| crystal | space group | system | method | cell volume per atom [Å^3/atom] |
|---|---|---|---|---|
| hafnium niobium nitride (HfNb3N4) | C2/c, no. 15 | - | r2SCAN meta-GGA | 10.9 |
| SiGe | R-3m | +3% uniaxial strain along [11-20] | Tersoff (force field) | 21.6 |
| indium aluminum antimonide (InAl2Sb3) | P3m1, no. 156 | - | DFT (PBEsol) | 30.7 |
| Co-Ni-W compound CoNi3W8 | Pm-3m, no. 221 | - | SevenNet-l3i5 (machine-learned potential) | 16.0 |